HSE06 on r2SCAN geometries run on amorphous InGaZnO4 (cooled at 3 K/ps), O atom (bonded to 2 Ga and 1 Zn; 3.14 Å from the defect) at interstitial H (charge -1; as H on metal; nearest metals In at 1.9 Å, In at 2.0 Å, Ga at 2.7 Å, Ga at 2.8 Å and Zn at 3.0 Å) (remark: such values missed their lab check; a learned potential made the glass; usually not the lowest form at this charge) finished: ¹⁷O NMR quadrupolar coupling parameter C_Q = 5.62 MHz